crystal; space group; case; functional; remark; result
M-type terbium orthotantalate; -; cobalt dopant on a tantalum site; r²SCAN with HSE06 band edges; -; full width at half maximum of the emission band at 300 K for electron capture at charge -1 0.62 eV
CaMg2N2; P-3m1; Ca vacancy; r²SCAN with HSE06 band edges; further charges may be stable; full width at half maximum of the emission band at 300 K for electron capture at charge -1 0.45 eV
K2Te3; Pnma; Sb on Te's site, site 4c at 0.38 0.25 0.19; r²SCAN+rVV10 with HSE06 band edges; further charges may be stable; emission linewidth at 300 K for hole capture by the -1 charge state 0.27 eV
tetragonal SnZn2SiP4; I-4; tin-on-zinc antisite defect, crystallographic site 2a located at 0, 0, 0; r²SCAN with HSE06 band edges; -; emission linewidth at 300 K for hole capture by the +1 charge state 0.28 eV
calcite-type ScBO3; R-3c; Ge on B's site; r²SCAN with HSE06 band edges; further charges may be stable; emission linewidth at 300 K for hole capture by the -1 charge state 0.78 eV
triclinic bismuth vanadium oxide Bi4V2O11; P-1; lead dopant on a bismuth site, Wyckoff position 2i (0.26, 0.09, 0.35); r²SCAN with HSE06 band edges; -; full width at half maximum of the emission band at 300 K for electron capture at charge 0 0.60 eV
HfO2; Pca21; Si on Hf's site; HSE06 hybrid DFT; -; emission linewidth at 300 K for hole capture by the -1 charge state 0.91 eV
KCu2NbSe4; Ama2; interstitial Se; r²SCAN+rVV10 with HSE06 band edges; -; emission linewidth at 300 K for hole capture by the -1 charge state 0.45 eV
YCuOSe; P4/nmm; O on Se's site; r²SCAN with HSE06 band edges; further charges may be stable; emission linewidth at 300 K for hole capture by the -2 charge state 0.39 eV
monoclinic indium gallium nitride InGa7N8; Cm; nitrogen-on-indium antisite defect; r²SCAN with HSE06 band edges; -; emission linewidth at 300 K for hole capture by the 0 charge state 0.47 eV
orthorhombic Mg2BO3F; Pnma; fluorine-on-oxygen antisite defect, Wyckoff position 4c at (0.03, 0.25, 0.86); r²SCAN with HSE06 band edges; -; emission linewidth at 300 K for hole capture by the -1 charge state 1.14 eV
tetragonal SrLi2GeS4; I-42m; aluminum dopant on a germanium site; r²SCAN with HSE06 band edges; -; full width at half maximum of the emission band at 300 K for electron capture at charge 0 0.53 eV